Simulation summary

1. Li$_8$N$_2$Se in I4$_1$md: r²SCAN atomic volume 11.1 Å3/atom
2. Tl$_2$ZnF$_8$ in C2/m: r²SCAN+rVV10 total magnetic moment per atom 0.00 μ_B/atom
3. Mn$_3$NiC in P$\bar{4}$m2: GGA-PBE D$_{calc}$ 7.01 g/cc, E$_{compound}$ − E$_{competing}$ phases 148 meV atom⁻¹, cohesive energy per atom 4.82 eV atom⁻¹, density of states at the Fermi level 0.62 per eV per atom
4. RbCdIn$_2$P$_3$ in P6$_3$/mmc: r²SCAN formation energy from the elements -0.38 eV atom⁻¹
5. NaLuS$_2$ in R$\bar{3}$m, gap: HSE06, wavelength: 450, thickness: 500: r²SCAN+rVV10 calculated Kane energy E$_P$ of the lowest direct interband transition 3.04 eV
6. Cs$_2$CdV$_2$O$_6$Cl$_2$ in Cm: r²SCAN formation energy from the elements -2.31 eV atom⁻¹
7. CuInF$_6$ in P312: r²SCAN total magnetic moment per atom 0.00 μ_B/atom
8. MgFe$_2$Cr$_3$O$_8$ in R$\bar{3}$m: r²SCAN total magnetic moment per atom 0.00 μ_B/atom